Computed values

delafossite CuRhO2 was studied in Boltzmann equation in r2SCAN, where its wave-like tunneling fraction of the lattice thermal conductivity at 300 K from the Boltzmann transport equation with r2SCAN equals 0.10 %, its κL,max/κL,min at 300 K (r2SCAN, BTE) equals 1.01, its lowest directional κL at 300 K (r2SCAN) equals 77.5 W/(m K), its mean relative phonon linewidth at 300 K (BTE, r2SCAN) equals 0.60 % and its average lattice thermal conductivity at 300 K from the Boltzmann transport equation with r2SCAN equals 77.63 W/(m K).
Ge3 Te4 [R-3m, no. 166] was studied in rev-vdW-DF2, where its density equals 6.27 g/cm³, its energy relative to competing phases equals 30 meV/atom and its N(EF) equals 0.64 per eV per atom.
Within derived from AMSET without the carriers' screening of phonons (r2SCAN's bands fitted to HSE06's, with spin-orbit coupling), and from the phonons' Boltzmann equation (r2SCAN), Al1 B1 Cu2 S4 [I-4, no. 82] is found to have an n-type zT_max at 600 K with κ_lat extrapolated from 300 K of 0.146.
Within HSE06 with spin-orbit coupling, F1 Sb1 Se2 Sr1 [P4/nmm, no. 129] is found to have an E_inv (HSE06, negative for inverted bands) of 4.12 eV, a HSE06 band gap including spin–orbit coupling of 0.08 eV and a topological gap (HSE06) of 0.00 eV.